DFT results

formula, symmetry, case, theory, remark, result
SrCu2S2, No. 164, -, GGA-PBEsol, -, volume 17.8 Å³ per atom
Ag4Ta2AsPO12, No. 1, -, SevenNet-l3i5 (machine-learned potential), -, shear modulus (Hill average) 20.06 GPa; Young's modulus (Hill average) 53.68 GPa; highest zone-centre vibration of the computed cell 986.0 cm⁻¹; energy of mixing from Ag2TaAsO6 and Ag2TaPO6 in the P-1 structure 2.942 meV/atom; Poisson's ratio (Hill average) 0.338; longitudinal speed of sound in a polycrystal 3.667 km/s
dinickel orthosilicate, No. 227, -, DD-r²SCANH, -, magnetic moment 0.57 μB per atom
In5NP4, No. 44, -, r²SCAN+rVV10, -, volume 23.1 Å³ per atom
Ca2VO3, No. 71, -, vdW-DF-cx, -, largest spin moment on one atom 2.485 μB
TiSnTe4, No. 82, -, GGA-PBEsol, without LO-TO splitting, highest zone-center phonon 286 cm⁻¹
ordered Sn0.4Si0.2Ge0.4, No. 44, -, GFN1-xTB (tight binding), -, volume 26.9 Å³ per atom
Cu2SiS3, No. 44, "biaxial ε∥ = -1.5%, (010) plane", DFT-LDA, -, "energy relative to the unstrained cell 4.509 meV/atom; mean in-plane stress, positive in tension -2.753 GPa"
AuAg3, No. 187, -, r²SCAN, -, lattice constant a 2.905 Å; lattice constant c 9.522 Å; density 12.43 g/cm³; mean distance to the nearest neighbour 2.899 Å
Sc5Nb2O12, No. 12, "biaxial ε∥ = -0.5%, (100) plane", PBEsol+DMFT, -, calculated band gap 0.00 eV
Na2In3Br4Cl, No. 12, -, GGA-PBEsol, -, volume 30.1 Å³ per atom
Zr2SnPtS8, No. 156, -, DFT-LDA, -, electron effective mass 0.56 electron masses
LaAg2Al3, No. 191, -, HSE12s, without LO-TO splitting, highest zone-center phonon 365 cm⁻¹
CuRhPt4Al6, No. 139, -, rev-vdW-DF2, -, calculated band gap 0.00 eV
Li2MgZnBi2, P-4m2, -, HSE, -, formation energy -0.41 eV per atom
W3TiC4, No. 38, -, r²SCAN, -, electron-phonon coupling constant λ 0.659; electrons' mean free path at 300 K 2.715 nm